Computed values

- Yb2TcH6 (space group Fm-3m): r²SCAN modulus of the hydrogen nuclear quadrupole coupling e²Qq/h 0.052 MHz, highest H NQR frequency 0.039 MHz
- TiPt2Au (space group P4/mmm): r²SCAN shortest Pt–Pt distance 2.71 Å, shortest Ti–Pt bond length 2.73 Å, shortest Pt–Au bond length 2.79 Å
- LaCoO3 (space group C2/c): r²SCAN+U electron mass 20° off the ab-plane normal 0.82 mₑ, electron effective mass at 20° from the a axis 1.5 mₑ, electron effective mass along b 2.4 mₑ
- Na3OsO4(OH)2 (space group P21/m): r²SCAN G 19.1 GPa, Young modulus 50.0 GPa, Poisson's ratio (μ) 0.31, ρ 4.32 g cm⁻³, incompressibility K 40.4 GPa, universal elastic anisotropy (AU) 1.6
- Sr4Rh7P6 (space group Im-3m): r²SCAN shortest Rh–P bond length 2.47 Å, shortest Sr–Rh bond length 2.99 Å
- Ca2Au3Ga4Sb (space group P-4m2): r²SCAN density of states at the Fermi energy including spin-orbit interaction 0.31 per eV per atom
- FrHgBr2Cl (space group P4/mmm): HSE computed bandgap energy 0.0 eV
- Ba2PdPt3Al4 (space group P-4m2): r²SCAN Drude plasma frequency 4.30 eV, RMS Fermi velocity 5.39 ×10⁵ m/s, ρ·λ 14.8 ×10⁻¹⁶ Ω m², minimum plasma frequency 2.91 eV, max. plasma freq. 4.85 eV, ρλ product along the best axis 11.3 ×10⁻¹⁶ Ω m²
- Ti5FeRh6 (space group Immm): r²SCAN iron electric field gradient (Vzz) 2.75 ×10²¹ V/m², asymmetry parameter η of the Fe EFG tensor 0.01
- Cs2BiBr5 (space group Pnma): r²SCAN+SOC VB spin splitting 0.00 meV, coefficient α of the SOC-induced valence-band spin splitting 0.00 eV Å, magnitude of the conduction-band spin splitting 0.00 meV, linear spin-splitting coefficient of the conduction band 0.00 eV Å
- AcV3(BO3)4 (space group R3): r²SCAN+U shifted to the HSE06 gap zero-frequency electronic refractive index 1.88, ε_inf 3.55, index of refraction n for 589 nm light 1.92, optical anisotropy Δn in the long-wavelength limit 0.074, birefringence (λ = 589 nm) 0.077, V-number 26
- Sr3Pd8In (space group R3m): r²SCAN G 28.0 GPa, Young modulus 76.5 GPa, Poisson's ratio (μ) 0.37, ρ 8.71 g cm⁻³, incompressibility K 96.0 GPa, universal elastic anisotropy (AU) 0.12